Simulation summary

With r2SCAN+rVV10, we obtain for the initially clean α-MoO3(010) surface after adsorption of 5.4 HF molecules per nm² (1.29 nm² surface cell) (remark: a rebuilt layer, which a real surface needn't reach; from a provisional projection; the slab may be too thin) a mean H-O ICOHP for added H bonded to 1 O of -9.18 eV and a mean ICOBI per H–O bond, added H with 1 O neighbors of 0.73.

With r2SCAN+rVV10, we obtain for SrO-terminated tetragonal SrTiO3(001), initially clean, with 5.0 HF nm⁻² adsorbed (1.21 nm² surface cell) (remark: a rebuilt layer, which a real surface needn't reach; from a provisional projection) a mean H-O ICOHP for added H bonded to 1 O of -9.60 eV and a mean ICOBI per H–O bond, added H with 1 O neighbors of 0.72.